According to r²SCAN, neutral antisite S on the P sublattice in a sheet of AlPSiS (48-atom supercell) (remark: doubtful: the cell's symmetry or starting geometry may have kept it from a lower structure) has a vertical distance between the top and bottom atoms of 4.535 angstrom, an average outward displacement of the defect's nearest neighbors of 0.075 angstrom and a largest displacement of a host atom of 0.075 angstrom.
At the r²SCAN level, a neutral vacant Br site (4-fold site) in a sheet of Y2OBr2 (20-atom supercell) shows a vertical distance between the top and bottom atoms of 6.768 angstrom, an average outward displacement of the defect's nearest neighbors of 0.024 angstrom and a largest displacement of a host atom of 0.122 angstrom.
At the HSE level, a neutral vacant O site (next to 1 Co and 2 Mn) in a sheet of Mn2CoO6 (27-atom supercell) (remark: not the ground state; doubtful: the cell's symmetry or starting geometry may have kept it from a lower structure) shows a vertical distance between the top and bottom atoms of 1.971 angstrom, an average outward displacement of the defect's nearest neighbors of 0.124 angstrom and a largest displacement of a host atom of 0.174 angstrom.
At the r²SCAN level, a neutral Na vacancy in a sheet of Na2PdCl6 (36-atom cell) shows a vertical distance between the top and bottom atoms of 2.806 angstrom, an average outward displacement of the defect's nearest neighbors of -0.041 angstrom and a largest displacement of a host atom of 0.206 angstrom.
At the r²SCAN level, a neutral Hf vacancy in a sheet of HfZrS4 (24-atom cell) shows a vertical distance between the top and bottom atoms of 3.794 angstrom, an average outward displacement of the defect's nearest neighbors of -0.286 angstrom and a largest displacement of a host atom of 0.763 angstrom.
At the r²SCAN level, neutral antisite Ti on the Zr sublattice in a sheet of Zr2TiTe6 (27-atom supercell) shows a vertical distance between the top and bottom atoms of 3.586 angstrom, an average outward displacement of the defect's nearest neighbors of -0.097 angstrom and a largest displacement of a host atom of 0.099 angstrom.
According to HSE, a neutral Te vacancy (site 2 of 9) in a sheet of Bi3InSb2Te9 (30-atom cell) has a vertical distance between the top and bottom atoms of 7.543 angstrom, an average outward displacement of the defect's nearest neighbors of 0.130 angstrom and a largest displacement of a host atom of 0.543 angstrom.
According to GGA-PBEsol, a slab cut parallel to the (100) plane of Tl2HSBr (roughly 12 angstroms thick, using the ordered phase's crystallographic axes, outermost thallium atoms replaced by indium) has a vertical distance between the top and bottom atoms of 10.65 angstrom and a distance from a substituent to the closest unsubstituted atom of the slab of 3.057 angstrom.